Calculated properties

| Crystal | Space group | System | Method | Remark | Result |
|---|---|---|---|---|---|
| an extra C atom in amorphous W4N | - | in one cell, at the most stable site, with nearby atoms W 2.09, W 2.17, W 2.18, W 2.28, W 2.33, W 2.37, W 2.43 Å away | r2SCAN | a learned potential made the glass | Bader charge of C -1.59 e; rough partial volume of C 3.5 Å³; largest displacement of a host atom (one of N) 1.29 Å |
| (0001) face of ruthenium with 25% of its hcp hollows filled by oxygen in a 2×2 superstructure | - | C atom (bonded to O and 3 C; one of 4 alike) of intact adsorbed Hf(OtBu)4, coverage = 0.57/nm2 | r2SCAN on r2SCAN+rVV10 geometries | a bond of the surface opens | Bader charge of C (ground state) 0.58 e; Bader charge of C (with the core hole, counting its charge) -0.49 e; adsorbate's gain of Bader electrons with the core hole (which overstates the charge transfer) 0.38; range of the initial-state C 1s shifts over the like atoms (highest less lowest) 0.22 eV |
| hydroxylated wurtzite-phase ZnO(10-10) carrying 3.0 terminal and 3.0 bridging OH with 3.0 co-adsorbed H$_{2}$O per nm² | - | C atom (in C9H21O3Ti; bonded to 3 H and C; one of 6 alike) of the adsorbed product of the step O-H* + Ti(OiPr)4 → O-Ti(OiPr)3* + iPrOH, coverage = 0.75/nm2 | r2SCAN on r2SCAN+rVV10 geometries | the product may have lower forms | Bader charge of C (ground state) 0.03 e; Bader charge of C (with the core hole, counting its charge) -1.09 e; adsorbate's gain of Bader electrons with the core hole (which overstates the charge transfer) 0.13; range of the initial-state C 1s shifts over the like atoms (highest less lowest) 0.24 eV |
| hydroxyl-covered monoclinic HfO$_{2}$(001) with a bridging OH density of 7.6 × 10¹⁴ cm⁻² | - | C atom (in CHO2; bonded to H and 2 O) of reacted HCOOH (split into CHO2 (on Hf) and H (on O)), coverage = 0.95/nm2 | r2SCAN on r2SCAN+rVV10 geometries | other products may be lower; less sure, as electrons probably drifted into a level that the hole pulls down | Bader charge of C (with the core hole, counting its charge) 0.53 e; adsorbate's gain of Bader electrons with the core hole (which overstates the charge transfer) 0.23 |
| Cu(111) (clean surface) | - | C atom (bonded to 2 H, N and C) of intact adsorbed (3-dimethylaminopropyl)dimethylindium, coverage = 1.14/nm2 | r2SCAN on r2SCAN+rVV10 geometries | partly dissociated, with a bond stretched by over 18%; at best metastable, as a reacted form is lower | Bader charge of C (ground state) 0.32 e; Bader charge of C (with the core hole, counting its charge) -0.77 e; adsorbate's gain of Bader electrons with the core hole (which overstates the charge transfer) 0.49 |
| 4H-SiC | P6$_{3}$mc | technetium replacing silicon, 4H polytype, charge -1, on the Si site with 4 C at 1.89 to 1.90 Å, atom: C with 3 Si at 1.86 Å and 1 Tc at 2.02 Å, 2.0 Å from the defect | r2SCAN | - | Bader charge of C (ground state) -2.36 e; change in the Bader charge of C (from the perfect crystal) 0.37 e |
| monoclinic HfO2(001) between Ti3AlC(001) electrodes | - | C atom (bonded to 5 Ti at 2.02 to 2.12 Å and 1 La at 2.60 Å; bonded to the added La; 2.1 Å into the electrode from the electrode's outer plane) at La on Ti's site (0.5 Å outside the electrode's outer plane) in a stack | r2SCAN | one small model of the interface; atoms move off their sites; the stack's own moments are left out | Bader charge of C (ground state) -2.20 e |
| (010)-oriented β-Ga$_{2}$O$_{3}$ with a hydroxylated surface (terminal OH: 5.8 × 10¹⁴ cm⁻², bridging OH: 5.8 × 10¹⁴ cm⁻²) | - | C atom (bonded to H and 2 O) of intact adsorbed HCOOH, coverage = 0.73/nm2 | r2SCAN on r2SCAN+rVV10 geometries | partly dissociated, with a bond stretched by over 18%; at best metastable, as a reacted form is lower | Bader charge of C (ground state) 1.68 e |